Crystal, Symmetry, Case, Functional, Remark, Result
an adlayer of tmeda on Ni-terminated δ-Ni2Si(100) (axes b < a < c), -, "1.05 nm² cell, tmeda: tetramethylethylenediamine", r2SCAN+rVV10//rev-vdW-DF2, not checked against measurements, average adsorption energy per adsorbate at a coverage of 1.0 nm⁻² (negative if bound) -2.81 eV; average adsorption energy per adsorbate at a coverage of 1.9 nm⁻² (negative if bound) -2.02 eV; average adsorption energy per adsorbate at a coverage of 2.9 nm⁻² (negative if bound) -1.35 eV
Hf0.5Zr0.5O2 (Pca2₁) doped with C at 12.5% of the cation sublattice, -, "stress-free, one quasi-random Hf14Zr14C4O64 cell", DFT-r2SCAN, "not checked against measurements; uncertain, as one strain is very soft", "bulk modulus K (VRH) 165 GPa; Hill shear modulus, GH 75 GPa"
breaking of the Si-N bond of the SiN_x model cluster Si(NH2)(OH)2-N(SiH3)2 by the HF/H3O⁺ pair in water, -, "3 further explicit waters, etchant at 1 mol/L, its parts already together, associative path", ωB97M-V/C-PCM//B3LYP-D4, "this method missed its lab check; the change with temperature is unreliable; probably overstates the barrier, as another protonated group would leave first; ωB97M-V's Si-N barriers are far below those from measured etch rates", log10 of the Eyring rate constant per bond (s⁻¹) at 80 °C and 1 M preassociated etchant 7.8
elementary step SiFCH3* + * → CH3* + SiF* on W(110), -, -, harmonic transition-state theory on optB88-vdW//rev-vdW-DF2, the same calculation in rev-vdW-DF2 missed its lab check on barriers, "log10 of the rate constant of the forward reaction in s⁻¹ at 200 °C 8.7; log10 of the rate constant of the forward reaction in s⁻¹ at 300 °C 9.4; log10 of the rate constant of the forward reaction in s⁻¹ at 400 °C 9.8; log10 of the reverse rate constant in s⁻¹ at 300 °C, per site at unit coverages 3.7"
hydrogenated amorphous silicon carbonitride (SiCN:H) with 39% H (modelled as Si36N22C28H54), -, "reaction Si-CH3 + HF → Si-F + CH4 of one molecule with one Si-CH3 bond, at one 1.87 Å bond picked as typical, with the attacked Si bonded to 1 H and 3 C, and the leaving C to 3 H and 1 Si at angles of 105°, 113° and 114° to the bond", PBE0-D3(BJ) on r2SCAN+rVV10 geometries, the same calculation in r2SCAN+rVV10 missed its lab check on reaction energies; the glass is a bond-switching model, "energy change on reaction (starting from the free gas and the empty glass, by-product lost to the gas phase, negative if energetically favoured) -1.46 eV"
Al(CH3)3 adsorbed on Al/Ni-terminated NiAl(110) precovered with 7.5 Cl per nm², -, 0.94 nm² cell, r2SCAN+rVV10//rev-vdW-DF2, the same calculation in rev-vdW-DF2 missed its lab check on clean surfaces, chemisorption or physisorption energy (negative if bound) -0.63 eV
amorphous HfO2 with 6.7 OH per nm², -, "C atom (bonded to 2 H, O and C) of intact adsorbed SiMe3(OEt), coverage 0.84 per nm²", r2SCAN on r2SCAN+rVV10 geometries, "one small patch, and a learned potential made the glass", "initial-state Bader charge of C (no core hole) 0.45 e; QTAIM charge of C in the presence of the core hole, including the hole's charge -0.61 e; Bader electrons gained by the adsorbate upon core-hole creation (overestimates the charge transfer) 0.11"
zinc-blende InAs, F-43m, "Sn on In's site, charge +1, no free-carrier scattering, 1e20 defects/cm³", HSE06 (partly with r2SCAN force constants) + T-matrix and Boltzmann transport, the same calculation in r2SCAN missed its lab check on dopants that give free carriers; the defect's scattering is probably a little low, lattice thermal conductivity at 300 K with a boundary scattering length of 20 nm 3.31 W/m-K; lattice thermal conductivity at 300 K with a boundary scattering length of 100 nm 7.59 W/m-K; lattice thermal conductivity at 300 K with a boundary scattering length of 1000 nm 16.5 W/m-K
"a-Si2N2O (NH2: 1.7 nm⁻², OH: 3.4 nm⁻², NH: 3.4 nm⁻²)", -, "reaction OH* + BuSH → SBu* + H2O (BuSH = butanethiol), 1.18 nm² cell, gas at 10 Pa", transition-state theory on ωB97M-V//r2SCAN+rVV10, r2SCAN+rVV10 missed its lab check on sticking probabilities; its edge-sharing tetrahedra may be unusually reactive; one patch of a glass that a learned potential made; the slab has a lower form; with estimated vibrations, "log10 of the surface reaction rate constant relative to the adsorbed state, k in s⁻¹, T = 250 °C -4.5"
"P42/nmc ZrO2 containing 3.12 cation% Gd, 3.12 cation% Sc and compensating vacancies on 1.56% of O sites", -, "stress-free, one quasi-random Zr30GdScO63 cell", r2SCAN+rVV10, this method missed its lab check, mean static relative permittivity at constant strain 44.8; lowest principal static dielectric constant at constant strain 19.7; intermediate principal static dielectric constant at constant strain 54.5; highest principal static relative permittivity at constant strain 60.0
reduced-density amorphous InGaZnO4 (ρ = 5.53 g cm⁻³), -, "Ga atom (bonded to 4 O; 3.86 Å from the defect) at an O vacancy holding two H (charge +2; as one H on metal and a hydroxyl; the missing O was bonded to 2 In, 1 Ga and 1 Zn; nearest metals Ga at 1.7 Å, Zn at 2.0 Å, In at 2.6 Å, In at 2.9 Å and Ga at 3.1 Å)", DFT-r2SCAN, "not checked against measurements; a learned potential made the glass; without the cell's charged background, about 0.2 eV higher per unit of positive charge; with the core hole its sign may differ", "Ga 1s binding energy shift in the initial-state approximation, relative to the Ga mean in the pristine film -0.03 eV; initial-state Ga 1s core-level shift (CLS) from the same atom's binding energy in the pristine structure -0.18 eV"
"(Ca, Hf)-codoped w-GaN with Ca on 16.7% and Hf on 16.7% of cation sites", -, "stress-free, one quasi-random Ga32Ca8Hf8N48 cell, uniform polarization reversal through the layered hexagonal structure", r2SCAN+rVV10, this method missed its lab check; real films switch at far lower fields, "intrinsic coercive field from the maximum slope of the switching path, forward 22.2 MV/cm; ideal coercive field from the steepest point of the switching energy profile, backward 22.5 MV/cm"
titanium monosilicide (TiSi), Pnma, "random distribution of titanium vacancies, 12.0 per 100 lattice sites, or 24% of the Ti sites", DFT-PBEsol, -, "RMS atomic displacement from lattice sites 0.17 Å; largest principal strain against the perfect crystal at equal volume (in any cell, uncertain by up to 2 points) 1.4 %"
krypton–tellurium neutral-atom pair in isolation, -, "lowest electronic state found, relative to the separate atoms", scalar-relativistic Hartree-Fock, not checked against measurements, interaction energy ΔE_int at 0.7 Å 956.7 eV; interaction energy ΔE_int at 0.8 Å 584.3 eV; interaction energy ΔE_int at 0.9 Å 366.5 eV; interaction energy ΔE_int at 1 Å 239.7 eV; interaction energy ΔE_int at 1.1 Å 162.5 eV; interaction energy ΔE_int at 1.2 Å 112.5 eV
rhombohedral antimony(III) telluride, -, Mg_i defect, r2SCAN+rVV10, -, "nearest-neighbour Mg–Te distance, charge state +2 2.90 Å"
a-InGaZnO (In:Ga:Zn = 5:1:3), -, "O atom (bonded to 2 In, 1 Ga and 1 Zn at 1.95 to 2.34 Å), defect-free, quenched sample 4", DFT-r2SCAN, such values missed their lab check; a learned potential made the glass, ¹⁷O quadrupolar coupling constant C_Q -2.02 MHz; EFG tensor asymmetry 0.40
gaseous ScI2(OH), -, name: hydroxodiiodoscandium, ωB97M-V//ωB97X-D3(BJ), -, I 5p character of the orbital vacated on vertical ionization 96 %; root-mean-square radius of the orbital emptied on vertical ionisation 2.7 Å
atomic I adsorbed on Si-terminated Mo3Si(110) precovered with 8.9 Si per nm², -, 1.35 nm² cell, rev-vdW-DF2, -, closest I(ads)–Si(surf) contact 2.49 Å
gas-phase DEA reaction MnO2F + e⁻ → MnOF⁻ + O, -, -, PBE0-D3(BJ)//ωB97X-D3(BJ), not checked against measurements; a ground state's spin is unsure, thermodynamic threshold energy at 0 K 1.09 eV
"surface reaction C2H5_ads → C2H4_ads + H_ads on CoSi(100), Co/Si termination", -, -, harmonic transition-state theory on r2SCAN+rVV10//rev-vdW-DF2, the same calculation in rev-vdW-DF2 missed its lab check on barriers; the slab's lower magnetic state isn't used, "log10 of the rate constant of the forward reaction in s⁻¹ at 200 °C 6.6; log10 of the rate constant of the forward reaction in s⁻¹ at 300 °C 7.7; log10 of the rate constant of the forward reaction in s⁻¹ at 400 °C 8.5; log10 of the reverse rate constant in s⁻¹ at 300 °C, per site at unit coverages 7.7"
non-crystalline Al2SiO5, -, one N2 molecule, transition-state theory on r2SCAN+rVV10, "not checked against measurements; a learned potential made the glass; uncertain by an order of magnitude or more; a real film may be far more permeable; in some cells a lower path may be missing, or the top is approximate, as no saddle converged", "5-cell median of log₁₀ permeability at 25 °C in the dilute limit, with permeability in mol·m/(m²·s·Pa) -65.9; 5-cell median of log₁₀ permeability at 200 °C in the dilute limit, with permeability in mol·m/(m²·s·Pa) -47.4; 5-cell median of log₁₀ permeability at 400 °C in the dilute limit, with permeability in mol·m/(m²·s·Pa) -37.9; 5-cell median of log₁₀ permeability at 900 °C in the dilute limit, with permeability in mol·m/(m²·s·Pa) -28.3"
clean Mo(110), -, "MoO2Cl2 adsorbed on a full inhibitor layer of aniline (bound by aniline → C6H6N* + ½ H2; 2.6 per nm²), 1.54 nm² cell", r2SCAN+rVV10, "not checked against measurements; the adsorbed precursor is ionized, so this holds only at about one per cell", "adsorption energy of the intact molecule, negative when bound -1.15 eV"
"(NH2 + H)/AlN(10-10) (1 NH2 per top Al site, 1 H per top N site)", -, "etch step *Al + *NH2 + HCl(g) → *Al-Cl + NH3(g) (HCl turning NH2 into NH3), 0.93 nm² cell", r2SCAN+rVV10, not checked against measurements, ΔE_rxn with reactants and products at infinite separation -0.90 eV; reaction energy from separated reactants to separated products at the most favorable site found -1.03 eV
amorphous SiO2 with 4.1 OH per nm², -, "RuO4 adsorbed on a full inhibitor layer of octylphosphonic acid (bound by OctPO3H2 + OH* → PC8H18O3* + H2O; 4.1 per nm²), less one molecule per cell,, 1.45 nm² cell", optB88-vdW//r2SCAN+rVV10, not checked against measurements; one patch of a glass that a learned potential made; the reference layer relaxed to a lower form; the slab has a lower form, "adsorption energy of the intact molecule, negative when bound -0.59 eV"